Computed values

rhombohedral Au₂SnSb₂ (space group No. 166) by PET-OMat-S (machine-learned potential) → C11 103.2 GPa, C12 51.31 GPa, C13 66.51 GPa, C33 70.21 GPa, C44 20.25 GPa
tetragonal BaMgO₂ (space group No. 129) by SevenNet-l3i5 (machine-learned potential) (remark: doubtful: the cell is unstable against strain in DFT) → C11 95.54 GPa, C12 157.3 GPa, C13 42.93 GPa, C33 157.6 GPa, C44 37.59 GPa
tetragonal PbSiP₂ (space group No. 122) by GGA-PBEsol (remark: doubtful: the cell is unstable against strain in DFT) → C11 130.7 GPa, C12 70.52 GPa, C13 43.60 GPa, C33 52.68 GPa, C44 20.98 GPa
tetragonal ScAg₂Ga₂ (space group No. 139) by HSE12s (remark: doubtful: the cell is unstable against strain in DFT) → C11 45.74 GPa, C12 136.7 GPa, C13 69.57 GPa, C33 124.5 GPa, C44 30.82 GPa
SrTiCl6 (space group R-3m) by PET-MAD-S 1.6 (machine-learned potential) → C11 5.64 GPa, C12 2.99 GPa, C13 6.44 GPa, C33 71.91 GPa, C44 3.97 GPa
trigonal Rh₃Cd₂Sb (space group No. 164) by GGA-PBEsol (remark: doubtful: the cell is unstable against strain in DFT) → C11 251.2 GPa, C12 154.5 GPa, C13 112.1 GPa, C33 285.0 GPa, C44 15.91 GPa
hexagonal Ba₃MgO₄ (space group No. 194) by rigid-ion Morse (force field) (remark: doubtful: the cell is unstable against strain in DFT) → C11 -240.1 GPa, C12 373.8 GPa, C13 32.77 GPa, C33 146.6 GPa, C44 32.77 GPa
SrPbN2 (space group I-42d) by GGA-PBEsol (remark: doubtful: the cell is unstable against strain in DFT) → C11 192.2 GPa, C12 62.68 GPa, C13 56.88 GPa, C33 57.70 GPa, C44 34.06 GPa
cubic LiNbOsPb (space group No. 216) by SevenNet-l3i5+D3(BJ) (machine-learned potential) → C11 162.3 GPa, C12 187.1 GPa, C44 29.70 GPa
trigonal CsPbBiI₆ (space group No. 149) by PET-MAD-S 1.6 (machine-learned potential) → C11 14.43 GPa, C12 10.53 GPa, C13 7.42 GPa, C33 3.60 GPa, C44 3.78 GPa
NaAgCl6 (space group R-3) by GGA-PBEsol → C11 29.07 GPa, C12 18.35 GPa, C13 13.66 GPa, C33 27.83 GPa, C44 2.53 GPa
tetragonal VNi₂Si₂ (space group No. 139) by MACE-MPA-0 (machine-learned potential) → C11 100.6 GPa, C12 146.8 GPa, C13 106.1 GPa, C33 269.5 GPa, C44 55.55 GPa
Hf5In (space group P4/mmm) by GGA-PBEsol (remark: doubtful: the cell is unstable against strain in DFT) → C11 107.1 GPa, C12 133.5 GPa, C13 86.16 GPa, C33 141.0 GPa, C44 66.86 GPa
tetragonal Cu₃AuAl₄ (space group No. 123) by PET-OMat-S (machine-learned potential) (remark: doubtful: it relaxed to a cell whose proportions differ from the given one's by over 8%) → C11 138.5 GPa, C12 120.1 GPa, C13 103.9 GPa, C33 113.3 GPa, C44 -6.32 GPa
Ti6Sn2O (space group Fm-3m) by GGA-PBEsol (remark: doubtful: the cell is unstable against strain in DFT) → C11 111.3 GPa, C12 158.1 GPa, C44 65.78 GPa
tetragonal V₄NiZn (space group No. 123) by PET-OMat-S (machine-learned potential) (remark: doubtful: the cell is unstable against strain in DFT) → C11 264.2 GPa, C12 108.3 GPa, C13 125.3 GPa, C33 240.4 GPa, C44 63.92 GPa